| Compound | Case | Theory | Remark | Binding energy (positive if bound) relative to 2 separate atoms of interstitial H 4.9 Å into the GaN (Fermi level at the VBM of GaN) [eV] | Binding energy (positive if bound) relative to 2 separate atoms of interstitial H 4.9 Å into the GaN (Fermi level at mid-gap of GaN) [eV] |
|---|---|---|---|---|---|
| (V_N + 2H) defect near the interface of Si₃N₄ on the polar surfaces of GaN | N-face GaN(0001̄)/Si₃N₄, interface no. 2, 6.0 Å on the GaN side | HSE | one site in one model; its depth differs with its charge; not checked against measurements | -0.37 | 0.27 |